Crystal; Symmetry; System; Functional; Remark; Result; measured
PdNiP; P4/nmm, No. 129; (1 0 0) slab, 7.1 Å thick film; PBEsol+DMFT; -; "largest lasting moment of a d shell in the paramagnet 0.056 μB; largest instantaneous moment of a d shell 1.002 μB; mass enhancement of the quasiparticles 1.162"; -
UCu2As2; P-3m1; (11-20) surface, 6.0 Å film; PBEsol; -; net magnetic moment 0.40 μB/atom; -
Zr5BSn3; P6_3/mcm, No. 193; Sn-site In, substitution level 1/12; r²SCAN; -; density of states within about 0.4 eV of the Fermi level 0.592 states/eV per atom; -
Pb4SnS4Se; Imm2; (010) surface, 11.8 Å film; HISS+SOC; doubtful: it includes the strain energy of another functional's geometry; surface energy 0.02 J/m2; -
ordered HfS1.5Te0.5; Pm, No. 6; 2D sheet, thickness of 2 layers; rev-vdW-DF2; doubtful; work function 5.05 eV; -
HfP2O6F2; P-3m1, No. 164; 2D sheet, layer number N = 1; HISS+SOC; -; electron affinity 2.10 eV; -
ZrTi5C6; P4/mmm, No. 123; C-site B (site 3 of 4), substitution level 1/24; r²SCAN; -; density of states within about 0.4 eV of the Fermi level 0.151 states/eV per atom; -
MgBeSi2P4; I-4, No. 82; Mg-site Cd, substitution level 1/4; GAM; -; substitution energy 0.48 eV; -
ordered Mg0.5Zn0.5S; Pnma, No. 62; (1 0 0) slab, 9.4 Å thick film; r²SCAN+D3(BJ); -; surface energy 0.59 J/m2; -
ordered Ta0.25Nb0.75Mo; Pmmm, No. 47; Mo-site W (next to 4 Nb and 4 Ta), substitution level 1/16; PBEsol; -; density of states within about 0.4 eV of the Fermi level 0.689 states/eV per atom; -
Cd3Zn2S4Te; Imm2, No. 44; neutral Zn-on-Cd antisite (site 1 of 3), 30-atom supercell; HSE06; -; "computed widest gap near the Fermi level 1.341 eV; computed gap between filled and empty levels 1.341 eV"; -
HfZr3Se6Te2; P3m1; P substituting for Se (site 2 of 6), 1 in 18; r²SCAN+D3(BJ); -; substitution energy 1.58 eV; -
YRu2Ge2; I4/mmm, No. 139; -; r²SCAN; -; "lattice constant a 4.243 Å; lattice constant c 9.798 Å"; a = 4.225, c = 9.837 Å (CeAl2Ga2 type)
In2Al2N3P; P3m1, No. 156; neutral P-on-In antisite (4-fold site), 32-atom supercell; r²SCAN; -; density of states within about 0.4 eV of the Fermi level 0.065 states/eV per atom; -
ordered Cs0.875Na0.125Te; Cm, No. 8; -; PBEsol; -; "hole mass (harmonic mean over directions) 0.574 m_e; energy of mixing from NaTe and CsTe in the Pbam structure 17.27 meV/atom"; -
Sc4NiCu3; P4/mmm, No. 123; (1 1 0) slab, 11.2 Å thick film; HSE06; -; density of states within about 0.2 eV of the Fermi level 0.609 states/eV per atom; -
LaRhPdGa2; I-4m2; Ag substituting for Pd, 1 in 5; HSEsol; -; density of states within about 0.4 eV of the Fermi level 0.472 states/eV per atom; -
Ti3AlO; Cmcm, No. 63; neutral Al-on-Ti antisite (15-fold site), 30-atom cell, μ_i = μ_i(pure element); PET-MAD-S 1.6 (machine-learned potential); -; formation energy 1.18 eV; -
Ba2PtPdGa6; R-3m, No. 166; (11-20) slab, 6.5 Å thick film; PBEsol; -; surface energy 0.87 J/m2; -
Sr2Mg4Sn3Bi; P-4m2, No. 115; neutral missing Sr atom, 30-atom supercell; r²SCAN; -; "mean outward shift of the defect site's first shell of neighbours -0.029 Å; largest shift of a host atom 0.256 Å"; -
IrRhNi2Al4; P4/mmm; (110) surface, 10.4 Å film; HSE06; -; work function 4.84 eV; -
KIBr6; C2/m, No. 12; neutral Br-on-I antisite, 40-atom supercell; HSE06; -; "mean outward shift of the defect site's first shell of neighbours -0.133 Å; largest shift of a host atom 0.141 Å"; -
ZnMoO4; C2/c; -; PBEsol; -; "hole mass (harmonic mean over directions) 1.733 m_e; median energy of the optical transitions 5.575 eV"; -
Fe3Ir; P4/mmm, No. 123; Ir-site Pt, substitution level 1/8; PBEsol+DMFT; -; "largest lasting moment of a d shell in the paramagnet 2.427 μB; largest instantaneous moment of a d shell 2.696 μB"; -
NbVMn2; -; slab cut parallel to the (110) plane, thickness ~10 Å, Co replacing the outermost Mn atoms; HSE06; -; density of states within about 0.2 eV of the Fermi level 0.371 states/eV per atom; -
In2Cu2Hf2SeS5; Pm, No. 6; -; PET-OMat-S (machine-learned potential); -; "transverse speed of sound in a polycrystal 1.852 km/s; elastic Debye temperature 216.5 K"; -
Ir3Ni5Si8; Cm; neutral Ni vacancy (next to 2 Ir, 2 Ni and 6 Si), 32-atom cell; HSE06; -; density of states within about 0.4 eV of the Fermi level 0.171 states/eV per atom; -
Ir2Rh; -; (001) film, about 11 Å thick, with Au for the outermost Rh; LDA; -; work function 5.85 eV; -
Pb7S5SeTe; Cm, No. 8; neutral Cu interstitial defect, 42-atom cell, μ_i = μ_i(pure element); PBEsol; doubtful: it relaxed to a cell whose proportions differ from the given one's by over 8%; formation energy 0.96 eV; -
BaAuZn2Si; I4mm, No. 107; (1 0 0) slab, 8.8 Å thick film; TASK; -; work function 3.01 eV; -
Pt7Sb; Fm-3m; -; r²SCAN; -; density of states within about 0.4 eV of the Fermi level 0.959 states/eV per atom; -
Mn2Co3Ge; Cmmm, No. 65; -; TASK; -; "density of states within about 0.4 eV of the Fermi level 0.667 states/eV per atom; spin polarisation near the Fermi level -27.76 %; largest spin moment on one atom 3.644 μB"; -